At the HSE06 level, MnCo₅Ga₄ in P4/mmm shows a net magnetic moment μ of 0.79 μ_B/atom. According to GGA-PBEsol, the MnCO₃(010) surface in P2/c (14.3 Å thick) (remark: not the ground state) has a net magnetic moment μ of 1.00 μ_B/atom. At the GGA-PBEsol level, FeHgO in C2/m shows a net magnetic moment μ of 0.97 μ_B/atom. According to HSE06, the (110) surface of CoPt4Ni in P4/mmm (5.7 Å film) (remark: doubtful: the cells may be in different spin or electronic states, so their differences needn't come from the stated change) has a net magnetic moment μ of 0.91 μ_B/atom. According to HSE12s, CoFe in Pm-3m has a net magnetic moment μ of 2.50 μ_B/atom. In experiments on CoFe (Pm-3m), the saturation moment per atom is 2.4 μB (nearly complete atomic order). According to r²SCAN, the (101) surface of VSn2 in I4/mcm (6.2 Å film) has a net magnetic moment μ of 0.33 μ_B/atom. At the GGA-PBEsol level, the Rh₃Co₇(110) surface in Amm2 (7.8 Å thick) shows a net magnetic moment μ of 1.47 μ_B/atom. According to BEEF-vdW, the TiMnRhCo(110) surface in F4̄3m (4.2 Å thick) has a net magnetic moment μ of 1.05 μ_B/atom. At the GGA-PBEsol level, the NpOSe(100) surface in P4/nmm (5.7 Å thick) shows a net magnetic moment μ of 1.00 μ_B/atom. At the r²SCAN level, the CoSi(100) surface in Pnma (10.6 Å thick) shows a net magnetic moment μ of 0.47 μ_B/atom. According to HSE06, EuIn₂ in Imma has a net magnetic moment μ of 2.37 μ_B/atom. At the GGA-PBEsol level, Mo₃Co in Pm3̄n shows a net magnetic moment μ of 0.34 μ_B/atom. At the HSEsol level, a slab model of the (112̄0) surface of Ti₂GaN (~9 Å thick, indexed on the ordered crystal's axes, outermost Ti replaced by Hf) shows a net magnetic moment μ of 0.10 μ_B/atom. According to HSE06, a slab model of the (110) surface of Co₂ZnSi (~11 Å thick, indexed on the ordered crystal's axes, outermost Co replaced by Ni) has a net magnetic moment μ of 0.33 μ_B/atom. According to r2SCAN+rVV10, the Co₂Ni₃(001) surface in I4/mmm (17.5 Å thick) has a net magnetic moment μ of 1.19 μ_B/atom. According to optB86b-vdW+U+SOC, scheelite-type TmVO₄ has a net magnetic moment μ of 0.29 μ_B/atom.